First-principles data

## HfO2 + 6.25 at.% Y (cation basis), orthorhombic Pbca, antipolar, with 1.56% of O sites empty to balance the dopant charge, film constrained in plane to the (111) net of the polar phase, biaxially strained by +3%, own lowest-energy orientation, alloy modeled by one Hf30Y2O63 SQS
r2SCAN+rVV10 results
Y effective coordination number: 6.9
mean bond length around Y: 2.315 angstrom
Hf effective coordination number: 6.6
mean bond length around Hf: 2.144 angstrom
O effective coordination number: 3.4
mean bond length around O: 2.150 angstrom

## antipolar Pbca phase of HfO2 with 12.5% of the cations replaced by Y, another 6.25% by Ti and 3.12% of the O atoms removed for charge compensation, fully relaxed, single Hf26Y4Ti2O62 SQS
r2SCAN+rVV10 results
Y effective coordination number: 6.5
mean bond length around Y: 2.260 angstrom
Hf effective coordination number: 6.6
mean bond length around Hf: 2.128 angstrom
Ti effective coordination number: 5.3
mean bond length around Ti: 1.940 angstrom